Simulation summary

| Compound | Symmetry | System | Functional | Remark | Fermi contact term for ⁶⁹Ga [MHz] | Dipolar hyperfine coupling T(⁶⁹Ga) (A∥ = A_iso + 2T) [MHz] |
|---|---|---|---|---|---|---|
| wurtzite GaN | P63mc | Pb on Ga's site, charge 0, spin 1/2, about C3v symmetry, nucleus: Ga with 4 N at 1.92 to 1.95 Å, 1.92 Å from the atom with the most spin, mean of 3 alike | r2SCAN on HSE06 geometries | the isotropic part lacks core polarization; in a test radical the isotropic part was over 25% off the all-electron value | -20.0 | 0.81 |
| beta-gallium oxide | C2/m | defect pair of a Be substitutional on Ga and an Al substitutional on Ga, charge 0, spin 1/2, on the Ga site with 4 O at a mean 1.84 Å and the Ga site with 6 O at a mean 2.00 Å, about C1 symmetry, nucleus: Ga with 6 O at 1.94 to 2.09 Å, 4.2 Å from the atom with the most spin | r2SCAN on HSE06 geometries | the isotropic part lacks core polarization; in a test radical the isotropic part was over 25% off the all-electron value | -5.85 | 0.21 |